{"compound": "CsAs4O6Cl", "space_group": "R-3m", "method": "r²SCAN+rVV10", "theoretical band gap [eV]": 3.78}
{"compound": "LaEuO3", "space_group": "Pnma", "method": "r²SCAN", "formation energy [eV per atom]": -3.36}
{"compound": "Ge2TeS", "space_group": "Cm", "method": "GGA-PBE", "formation energy [eV per atom]": -0.14}
{"compound": "Rb3Pt2Sc3S10", "space_group": "Cm", "method": "r²SCAN+rVV10", "density [g/cm³]": 4.10, "energy above competing phases [meV/atom]": 40, "cohesive energy [eV/atom]": 4.69}
{"compound": "Fe3CoB8", "space_group": "Pm", "system": "double counting: fixed, kelvin: 600", "method": "PBEsol+DMFT at 600 K with a fixed double counting, paramagnetic", "paramagnet's gap by DMFT [eV]": 0.0, "mass enhancement by DMFT": 1.3, "electronic heat capacity coefficient γ by DMFT, per formula unit [mJ/(mol K²)]": 20.5, "paramagnet's largest lasting local moment along one axis by DMFT [μB]": 0.2, "largest instantaneous local moment along one axis by DMFT [μB]": 1.68}
{"compound": "PbHfF6", "space_group": "Fm-3m", "method": "r²SCAN", "net magnetic moment [μB per atom]": 0.00}
{"compound": "CsVF6", "space_group": "Cmc21", "method": "r²SCAN+rVV10", "formation energy [eV per atom]": -3.12}
{"compound": "La4Si2Bi", "space_group": "I4/mmm", "method": "r²SCAN", "density [g/cm³]": 5.49, "energy above competing phases [meV/atom]": 251, "cohesive energy [eV/atom]": 4.55, "states at Fermi level [per eV per atom]": 0.40}